DFT results

* C_i near the a-Al2O3/a-InGaZn4O7 interface, 5.7 Å into the amorphous InGaZn4O7 from interface 2, bonded to 3 O at charge +4, bonded to 1 In + 2 O at charge +2: DFT-r2SCAN (remark: one site in one model; a metastable level in HSE06; the glass itself may hold the carrier; includes a wider rearrangement of the stack; not converged with the cell's size; its depth differs with its charge; the same calculation in HSE06 missed its lab check) +3/+2 trap level above the valence band edge of amorphous InGaZn4O7 0.19 eV
* O vacancy with 2 N in place of 2 O beside it near the interface of amorphous HfO2 on amorphous InGaZn4O7, within non-crystalline InGaZn4O7, 0.6 Å from interface no. 1: DFT-HSE06 (remark: one site in one model; the glass itself may hold the carrier; involves a charge at which two N have bonded as N2 or its anion; the defect moves or rebonds away from this site; includes a wider rearrangement of the stack; an unsure charge correction; this method missed its lab check) +6/+2 trap level above the valence band edge of amorphous InGaZn4O7 1.69 eV